According to DFT-r2SCAN, LaCoIn₄ [Cmcm, no. 63] has a formation energy of -0.37 eV/atom.
According to N12, Fe₆GaSn [P6̄m2, no. 187] has a formation energy of -0.12 eV/atom.
At the PET-OMat-S (machine-learned potential) level, MnAu5 [Cmmm] shows a formation energy of -0.07 eV/atom.
According to r2SCAN+SOC, Pd2BiTe [P-6m2] (remark: doubtful: it includes the strain energy of another functional's geometry) has a formation energy of -0.32 eV/atom.
At the PET-OMat-S (machine-learned potential) level, Ti2Mn2VNiAl2 [P-4m2] (remark: doubtful: it relaxed to a cell whose proportions differ from the given one's by over 8%) shows a formation energy of -0.31 eV/atom.
At the PET-MAD-S 1.6+D3(BJ) (machine-learned potential) level, La2STeH2 [P-3m1] shows a formation energy of -1.71 eV/atom.
At the rev-vdW-DF2 level, Ag₃NbP₂Cl₂ [Fmm2, no. 42] shows a formation energy of -0.19 eV/atom.
According to DFT (LDA), CClN [I4mm, no. 107] has a formation energy of 0.31 eV/atom.
According to DFT-PBEsol, Pd₇Ni₂Sn₂Sb [P3̄m1, no. 164] has a formation energy of -0.36 eV/atom.
According to PET-OMat-S (machine-learned potential), HfIrSn [F4̄3m, no. 216] has a formation energy of -0.68 eV/atom.
At the DFT (LDA) level, Sb₂TeO₆ [Cmce, no. 64] (remark: doubtful: it includes the strain energy of another functional's geometry) shows a formation energy of -1.45 eV/atom.
According to DFT-PBEsol, Ba₆NiCu [P3̄1c, no. 163] has a formation energy of 0.03 eV/atom.
According to DFT-r2SCAN, MgPt₅Pd₂ [I4/mmm, no. 139] has a formation energy of -0.35 eV/atom.
According to AM05, NiAgRu₆ [P2/m, no. 10] (remark: doubtful: it includes the strain energy of another functional's geometry) has a formation energy of 0.24 eV/atom.
According to MACE-MPA-0+D3(BJ) (machine-learned potential), AlInSi2O6 [P312] has a formation energy of -2.10 eV/atom.
According to DFT-r2SCAN, TaCo7 [Fm-3m] has a formation energy of 0.03 eV/atom.